According to HSE06 ΔSCF on r2SCAN geometries, an In atom (neighbours O at 2.09, 2.11, 2.17, 2.18, 2.21 and 2.47 Å; nearest metal Zn at 2.77 Å) in low-density non-crystalline InGaZnO4 (mass density 5.53 g/cm³) (undefected host, quenched structure no. 2) (remark: not checked against measurements; a learned potential made the glass) has an In 3d BE shift vs. mean In BE of the defect-free film of 0.17 eV.